Computed values

When an excess K atom in non-crystalline Y2Si2O7 (charge state +1, averaged over cells) is calculated with PBEsol on r2SCAN geometries (remark: not checked against measurements; a learned potential made the glass; a lower path may be missing), the barrier for 10 Å migration out of its deepest site is 3.30 eV.
When an O atom (bonded to 3 Ga; 3.58 Å from the defect) at an O vacancy (charge 0; the missing O was bonded to 3 Ga; nearest metals Ga at 1.5 Å, Ga at 1.7 Å, Ga at 1.9 Å, Ga at 3.6 Å and Ga at 3.6 Å) in amorphous In-Ga mixed oxide with a molar In-to-Ga ratio of 1:5 is calculated with r²SCAN (remark: not checked against measurements; a learned potential made the glass; with the core hole its sign may differ), the initial-state ΔBE(O 1s) vs. the O mean in the defect-free film is 0.27 eV and the initial-state contribution to the O 1s binding energy shift, referenced to the same atom with no defect present is -0.01 eV.
We ran ωB97M-V/SMD//B3LYP-D4 on the second intermediate in the aqueous cleavage of the Si-Sb bond of SiH2(OH)-SbH2 (a cluster model of antimony-doped silicon) by F⁻ with NH4⁺ (3 further explicit waters, etchant at 1 mol/L, its parts already together, associative path; at this point: with the bond broken and a new group on the center) and found that its charge of the central Si in Knizia's intrinsic atomic orbital scheme is 1.44 e, its leaving Sb atom charge (IAO) is -0.53 e and its new-bond Si–F Wiberg index is 0.61.
When lattice diffusion of F in Ir is calculated with RPBE (remark: the same calculation in r2SCAN missed its lab check), the energy difference between substitutional F and the most stable state of F there is 0.00 eV, the energy difference between the substitutional F–vacancy pair on Ir sites and the most stable state of F there is 0.31 eV and the relative energy of interstitial F, referenced to the most stable F state there is 2.42 eV.